Crystal	Symmetry	System	Theory	Result	measured
WSeTe	P-6m2	+1% biaxial strain in the (0001) plane, other dimensions held	rev-vdW-DF2	theoretical lowest direct bandgap 0.533 eV	-
Al3P2As	No. 31	-	GW (G0W0@PBE)	theoretical energy band gap 1.97 eV	-
potassium sulfhydrate	No. 11	-	GGA-PBEsol	theoretical energy band gap 3.25 eV	-
HfZrSnS6	No. 156	at 8 GPa	GGA-PBE	volume per atom 19.8 Å³ per atom	-
CrBi2SnO6	No. 146	-	GGA-PBEsol	formation energy -1.43 eV/atom	-
CuPt2FeO4	No. 12	+1.5% isotropic strain within the (010) plane	GGA-PBE	magnetization M 0.15 μB per atom	-
Pt3NiSi4	No. 26	-0.75% isotropic strain within the (001) plane	GGA-PBE	cell parameter a 3.531 Å; cell length b 11.80 Å; cell parameter along the c axis 5.567 Å; density 10.83 g/cm³; average nearest-neighbour interatomic distance 2.384 Å; d_min(Ni–first shell) 2.354 Å	-
Ti2Ni21C6	Fm-3m	-	GGA-PBE	magnetization M 0.00 μB per atom	-
LiTl2FeF6	No. 225	-	PBE+U	formation energy -2.54 eV/atom	-
α-tungstia	No. 129	-	GW (G0W0@PBE)	theoretical energy band gap 1.12 eV	WO3 (phase not stated): band gap = 2.8 eV (orthorhombic)
Ga5AlN6	No. 156	-1.2% isotropic strain within the (0001) plane	MACE-MPA-0 (machine-learned potential)	elastic strain energy 4.185 meV atom⁻¹; average in-plane stress (σ_xx + σ_yy)/2 (tensile > 0) -4.944 GPa	-
mohite (dicopper tin trisulfide)	-	uniaxially strained by -1.2% along [010]	GGA-PBEsol	distance from Sn to its farthest first-shell neighbor 2.513 Å; mean transverse normal strain 0.397 %	-
Sc4In3N7	No. 8	-	GGA-PBEsol	theoretical energy band gap 1.53 eV	-
ordered Ta0.75Nb0.25Ir	No. 139	-	SevenNet-l3i5 (machine-learned potential)	volume per atom 16.2 Å³ per atom	-
zinc-blende ZnTe	-	-	PET-MAD-S 1.6 (machine-learned potential)	shear modulus (VRH average) 23.99 GPa; VRH Young's modulus 61.54 GPa; second-order elastic constant C11 67.84 GPa; second-order elastic constant C12 36.79 GPa; second-order elastic constant C44 32.13 GPa; Voigt-Reuss-Hill Poisson ratio ν_VRH 0.282	shear modulus = 23.5 GPa, Young's modulus = 60 GPa (polycrystal, 298 K), C11 = 71.1 GPa (298 K), C12 = 40.8 GPa (zincblende, 298 K), C44 = 30.8 GPa (cubic), Poisson's ratio = 0.3
ordered In0.5Ga0.5As	No. 59	-	r²SCAN	DOS within ~0.2 eV of E_F 0.511 states/eV per atom	-